| compound | symmetry | case | theory | remark | surface energy per unit area [J/m2] |
|---|---|---|---|---|---|
| PtB (platinum monoboride) | I4/mmm, tetragonal | (100) facet, 3.8 Å thick film | DFT-PBEsol | - | 2.07 |
| (10-10) Rb<sub>3</sub>HCl<sub>2</sub> surface | P-3m1, trigonal | 11.7 Å thick film | PET-OMAD-S (machine-learned potential) | - | 0.28 |
| (100) Ir<sub>2</sub>Si surface | Pnma, orthorhombic | 7.9 Å thick film | hybrid DFT (HSE06) | doubtful: it includes the strain energy of another functional's geometry | 2.73 |
| (100) Al<sub>5</sub>NP<sub>3</sub>As surface | Imm2, orthorhombic | 7.5 Å thick film | DFT-PBEsol | - | 0.88 |
| (0001) trigonal bismuth trifluoride surface | - | 10.7 Å thick film | DFT (LDA) | doubtful: it includes the strain energy of another functional's geometry | 0.56 |
| (100) SrPtAuAl<sub>5</sub> surface | Imm2, orthorhombic | 4.1 Å thick film | r2SCAN+D3(BJ)-ATM | - | 1.37 |
| (001) pyrite-type lead dioxide surface | - | 5.4 Å thick film | DFT (LDA) | doubtful: it includes the strain energy of another functional's geometry | 1.29 |
| (001) NaCl-type indium monoselenide surface | - | 11.6 Å thick film | PET-OMat-S (machine-learned potential) | - | 0.15 |
| (110) YRhSb surface | F-43m, cubic | 9.1 Å thick film | DFT-PBEsol | - | 1.17 |
| (101) Nb<sub>4</sub>VGa<sub>3</sub> surface | I4/mcm, tetragonal | 11.1 Å thick film | SevenNet-0 (machine-learned potential) | - | 2.04 |
| (010) Sc<sub>2</sub>NiAs surface | Amm2, orthorhombic | 9.1 Å thick film | DFT (LDA) | doubtful: it includes the strain energy of another functional's geometry | 1.84 |
| K2MgGeS4 | C2 | (100) surface, 3.5 Å film | rMS-RPBEl | doubtful: it includes the strain energy of another functional's geometry | 0.24 |
| Ba2Al | P-62m | (10-10) surface, 15.2 Å film | hybrid DFT (HSE06) | doubtful: it includes the strain energy of another functional's geometry | 0.39 |
| C49 TiSi2 | Cmcm | (110) surface, 6.8 Å film | DFT-PBEsol | - | 2.16 |
| rhombohedral Ni3Se2 | R32 | (10-10) surface, 10.3 Å film | hybrid DFT (HSE06) | doubtful: it includes the strain energy of another functional's geometry | 0.84 |
| Rb2LaOsO6 | Fm-3m | (110) surface, 9.0 Å film | optB88-vdW | doubtful: it includes the strain energy of another functional's geometry | 1.01 |